1. amorphous In-Ga-Zn-O (In:Ga:Zn = 1:3:2), 12 non-hydroxyl O atoms (those within 4 Å of the defect) at interstitial H (charge +1; as a hydroxyl; nearest metals Ga at 2.5 Å, Zn at 2.7 Å, In at 2.8 Å, Ga at 3.4 Å and Ga at 3.4 Å): DFT (r2SCAN) (remark: not checked against measurements; a learned potential made the glass; without the cell's charged background, about 0.2 eV higher per unit of positive charge) mean initial-state O 1s binding-energy shift (relative to the same atoms without the defect) 0.03 eV
2. amorphous In-Ga-Zn-O (In:Ga:Zn = 3:2:1), 14 O atoms (those within 4 Å of the defect) at an O vacancy holding one H (charge +1; as H on metal; the missing O was bonded to 2 In and 2 Ga; nearest metals In at 2.0 Å, Ga at 2.3 Å, In at 2.3 Å, Ga at 2.4 Å and In at 2.9 Å): DFT (r2SCAN) (remark: not checked against measurements; a learned potential made the glass; without the cell's charged background, about 0.2 eV higher per unit of positive charge) mean initial-state O 1s binding-energy shift (relative to the same atoms without the defect) 0.19 eV
3. monoclinic HfO2(010) between TiN(001) electrodes with 7.5 more O per nm², model's 46 O atoms bonded to three Hf in the monoclinic HfO2(010) in a stack: PBEsol on r2SCAN geometries (remark: atoms' shifts narrowly missed their lab check; one small model of the interface; the shift's zero is unsure by a few tenths of an eV) mean initial-state O 1s binding-energy shift (relative to the mean line 3 to 5.5 Å from the metal in the monoclinic HfO2(010)) -0.21 eV, lowest initial-state O 1s binding-energy shift (relative to the mean line 3 to 5.5 Å from the metal in the monoclinic HfO2(010)) -0.32 eV, highest initial-state O 1s binding-energy shift (relative to the mean line 3 to 5.5 Å from the metal in the monoclinic HfO2(010)) 0.00 eV
4. amorphous ternary oxide containing indium and gallium in a mole ratio of 1 to 1, 12 O atoms (those within 4 Å of the defect) at interstitial H (charge -1; as H on metal; nearest metals Ga at 1.7 Å, In at 2.0 Å, Ga at 3.3 Å, In at 3.3 Å and In at 3.4 Å): DFT (r2SCAN) (remark: not checked against measurements; a learned potential made the glass; usually not the lowest form at this charge; without the cell's charged background, about 0.2 eV higher per unit of positive charge) mean initial-state O 1s binding-energy shift (relative to the same atoms without the defect) -0.24 eV
5. amorphous In-Ga-Zn-O (In:Ga:Zn = 4:2:3), 15 non-hydroxyl O atoms (those within 4 Å of the defect) at an O vacancy holding two H (charge +2; as one H on metal and a hydroxyl; the missing O was bonded to 3 In; nearest metals In at 2.0 Å, In at 2.2 Å, In at 2.2 Å, Ga at 3.0 Å and Zn at 3.1 Å): DFT (r2SCAN) (remark: not checked against measurements; a learned potential made the glass; without the cell's charged background, about 0.2 eV higher per unit of positive charge) mean initial-state O 1s binding-energy shift (relative to the same atoms without the defect) 0.32 eV
6. HfO2 with an interfacial layer of SiO2 on Si0.75Ge0.25(001) strained to match silicon, model's 42 O atoms bonded to three Hf in the amorphous HfO2 in a stack: PBEsol on HSE06 geometries (remark: atoms' shifts narrowly missed their lab check; one small model of the interface; the alloy is an ordered stand-in; includes this model's interface dipole) mean initial-state O 1s binding-energy shift (relative to the mean line inside the amorphous SiO2 on the channel's upper face) -0.08 eV, lowest initial-state O 1s binding-energy shift (relative to the mean line inside the amorphous SiO2 on the channel's upper face) -0.51 eV, highest initial-state O 1s binding-energy shift (relative to the mean line inside the amorphous SiO2 on the channel's upper face) 0.45 eV
7. amorphous In-Ga-Zn-O (In:Ga:Zn = 1:3:6), 10 O atoms (those within 4 Å of the defect) at interstitial H (charge -1; as H on metal; nearest metals Ga at 1.6 Å, Zn at 2.0 Å, Zn at 2.1 Å, Zn at 3.2 Å and Zn at 3.3 Å): DFT (r2SCAN) (remark: not checked against measurements; a learned potential made the glass; usually not the lowest form at this charge; without the cell's charged background, about 0.2 eV higher per unit of positive charge) mean initial-state O 1s binding-energy shift (relative to the same atoms without the defect) -0.25 eV
8. amorphous phase of InGaZnO4 (270 K/ps quench), 14 non-hydroxyl O atoms (those within 4 Å of the defect) at interstitial H (charge -1; as a hydroxyl; nearest metals Ga at 2.2 Å, Ga at 2.3 Å, Ga at 2.6 Å, Zn at 2.7 Å and Ga at 2.8 Å): DFT (r2SCAN) (remark: not checked against measurements; a learned potential made the glass; metals trap two of the electrons, and in HSE06 such forms are almost never as stable as charge +1; includes a lasting rearrangement of the glass; without the cell's charged background, about 0.2 eV higher per unit of positive charge) mean initial-state O 1s binding-energy shift (relative to the same atoms without the defect) 0.21 eV
9. orthorhombic Hf0.5Zr0.5O2(100) on amorphous Al2O3, model's 57 O atoms bonded to three Al in the amorphous Al2O3 in a stack: PBEsol on HSE06 geometries (remark: atoms' shifts narrowly missed their lab check; one small model of the interface; the alloy is an ordered stand-in; includes this model's interface dipole) mean initial-state O 1s binding-energy shift (relative to the mean line inside the orthorhombic Hf0.5Zr0.5O2) -0.25 eV, lowest initial-state O 1s binding-energy shift (relative to the mean line inside the orthorhombic Hf0.5Zr0.5O2) -1.08 eV, highest initial-state O 1s binding-energy shift (relative to the mean line inside the orthorhombic Hf0.5Zr0.5O2) 0.64 eV
10. amorphous ZrO2 on amorphous SiO2, model's 46 O atoms bonded to three Zr in the amorphous ZrO2 in a stack: PBEsol on HSE06 geometries (remark: atoms' shifts narrowly missed their lab check; one small model of the interface) mean initial-state O 1s binding-energy shift (relative to the mean line inside the amorphous ZrO2) -0.05 eV, lowest initial-state O 1s binding-energy shift (relative to the mean line inside the amorphous ZrO2) -0.39 eV, highest initial-state O 1s binding-energy shift (relative to the mean line inside the amorphous ZrO2) 0.39 eV
11. amorphous In-Ga-Zn-O (In:Ga:Zn = 3:1:2), 11 O atoms (those within 4 Å of the defect) at an O vacancy (charge +2; the missing O was bonded to 3 In; nearest metals In at 2.1 Å, In at 2.2 Å, In at 2.6 Å, In at 2.7 Å and Zn at 3.6 Å): DFT (r2SCAN) (remark: not checked against measurements; a learned potential made the glass; without the cell's charged background, about 0.2 eV higher per unit of positive charge) mean initial-state O 1s binding-energy shift (relative to the same atoms without the defect) 0.21 eV
12. amorphous In-Ga-Zn-O (In:Ga:Zn = 2:2:1), 13 non-hydroxyl O atoms (those within 4 Å of the defect) at interstitial H (charge +1; as a hydroxyl; nearest metals Ga at 2.2 Å, Ga at 2.5 Å, Ga at 2.7 Å, In at 2.8 Å and Ga at 3.3 Å): DFT (r2SCAN) (remark: not checked against measurements; a learned potential made the glass; without the cell's charged background, about 0.2 eV higher per unit of positive charge) mean initial-state O 1s binding-energy shift (relative to the same atoms without the defect) 0.11 eV
13. amorphous ternary oxide containing indium and zinc in a mole ratio of 1 to 5, 13 O atoms (those within 4 Å of the defect) at an O vacancy holding one H (charge +1; as H on metal; the missing O was bonded to 4 Zn; nearest metals Zn at 1.8 Å, Zn at 1.8 Å, Zn at 2.4 Å, Zn at 2.9 Å and Zn at 3.1 Å): DFT (r2SCAN) (remark: not checked against measurements; a learned potential made the glass; without the cell's charged background, about 0.2 eV higher per unit of positive charge) mean initial-state O 1s binding-energy shift (relative to the same atoms without the defect) -0.21 eV
14. HfO2 on SiO2/Si(001), model's 24 O atoms bonded to two Si in the amorphous SiO2 on the channel's upper face in a stack: PBEsol on HSE06 geometries (remark: atoms' shifts narrowly missed their lab check; one small model of the interface) mean initial-state O 1s binding-energy shift (relative to the mean line inside the amorphous SiO2 on the channel's upper face) -0.01 eV, lowest initial-state O 1s binding-energy shift (relative to the mean line inside the amorphous SiO2 on the channel's upper face) -0.23 eV, highest initial-state O 1s binding-energy shift (relative to the mean line inside the amorphous SiO2 on the channel's upper face) 0.40 eV
15. amorphous In-Ga oxide (In:Ga = 3:1), 14 non-hydroxyl O atoms (those within 4 Å of the defect) at interstitial H (charge -1; as a hydroxyl; nearest metals In at 2.6 Å, Ga at 2.6 Å, In at 2.8 Å, In at 2.8 Å and In at 3.1 Å): DFT (r2SCAN) (remark: not checked against measurements; a learned potential made the glass; it may ionize in a larger cell; metals trap two of the electrons, and in HSE06 such forms are almost never as stable as charge +1; includes a lasting rearrangement of the glass; without the cell's charged background, about 0.2 eV higher per unit of positive charge) mean initial-state O 1s binding-energy shift (relative to the same atoms without the defect) 0.12 eV
16. amorphous In-Ga-Zn-O (In:Ga:Zn = 4:1:1), 13 O atoms (those within 4 Å of the defect) at an O vacancy holding one H (charge +1; as H on metal; the missing O was bonded to 1 In and 2 Ga; nearest metals Ga at 1.8 Å, In at 2.3 Å, Ga at 2.7 Å, In at 3.6 Å and In at 3.6 Å): DFT (r2SCAN) (remark: not checked against measurements; a learned potential made the glass; without the cell's charged background, about 0.2 eV higher per unit of positive charge) mean initial-state O 1s binding-energy shift (relative to the same atoms without the defect) 0.00 eV